| compound | system | method | remark | result |
|---|---|---|---|---|
| V_O defect in amorphous InGaZnO4 with a low density of 4.75 g/cm³ | realization no. 4 of the 168-atom cell | DD-PBE0 | a learned potential made the glass; not checked against measurements; corrected for the glass's own relaxation | depth of the thermodynamic transition level ε(+2/0) below the CBM, using the most stable site for each charge 0.69 eV |
| H at an interstitial site in amorphous In-Zn oxide (In:Zn = 1:2 at. ratio) | realization no. 4 of the 156-atom cell | r2SCAN | a learned potential made the glass; not checked against measurements; the RPA puts such levels lower in energy | depth of the (+1/-1) level below the conduction band edge with each charge state at its most stable site and only the hydride counted at -1 -1.25 eV |
| N occupying the oxygen site in amorphous 1:4:1 In-Ga-Zn oxide | at an O site with original bond lengths of 1.85, 1.90 and 2.13 Å (Ga–O) and 2.20 Å (Zn–O) | HISS | a learned potential made the glass; not checked against measurements, and a related check on crystals missed; one site in one model; includes a lasting rearrangement of the glass | (−1/+1) charge transition level below the CBM 1.33 eV; (−1/+1) charge transition level above the VBM 2.48 eV |
| self-trapped holes (a peroxide at charge +2) in amorphous In-Ga oxide (In:Ga = 1:5) | on atoms within a few Å of an O site at the top of the valence band, originally bonded to Ga at 1.86 Å, In at 2.03 Å, In at 2.13 Å | DD-PBE0 | a learned potential made the glass; not checked against measurements, and a related check on crystals missed; a single hole may be bound too weakly; one site in one model | (+1/+2) charge transition level below the CBM 2.13 eV; (0/+1) charge transition level below the CBM 2.76 eV; (+1/+2) charge transition level above the VBM 2.10 eV; (0/+1) charge transition level above the VBM 1.47 eV |